PBEsol gives the band of the bend of OH bonded to Si (the higher in wavenumber of 2 such; one mode per cell) at the reacting site after the step O-H* + SiMe3(OEt) → O-SiMe2(OEt)* + CH4 on OH-terminated amorphous SiO2 (4.1 OH nm⁻²) (lateral cell size 1.5 nm²) (remark: not checked against measurements; one small patch, and a learned potential made the glass; the product may have lower forms) an IR intensity per cell with the field normal to the surface of 10 km/mol. PBEsol gives the band of the bend of SiH bonded to three Si (6 modes per cell) beside the reacting site before the step SiHCl3(g) → SiCl3* + H* (at two bonded surface atoms (bare Si and bare Si)) on otherwise H-covered Si(110) (1.3 nm² cell) (remark: not checked against measurements; rough, from few k-points) an absolute IR intensity A per cell (E ∥ surface, both directions summed) of 1600 km/mol. rev-vdW-DF2 predicts that the band of the wag of SiH2 bonded to two O (one mode per cell) at the reacting site after the step O-SiH2(NHtBu)* + H2O → O-SiH2(OH)* + tBuNH2 (earlier: SiH2(NHtBu)2 binds at O-H and loses NHtBu as tBuNH2) on OH-terminated amorphous InGaZnO4 (6.9 OH nm⁻²) (lateral cell size 1.2 nm²) (remark: not checked against measurements; one small patch, and a learned potential made the glass; the product may have lower forms) has an IR intensity per cell with the field normal to the surface of 13 km/mol. rev-vdW-DF2 gives the band of the symmetric stretch of H bonded to two B (one mode per cell) at the reacting site after the step N-H* + B2H6 → N-B2H5* + H2 on (0001) face of beta-Si3N4 carrying 6.0 NH2 sites and 6.0 NH sites per nm² (lateral cell size 1.5 nm²) (remark: not checked against measurements; the product may have lower forms) an IR intensity per cell with the field normal to the surface of 7.9 km/mol.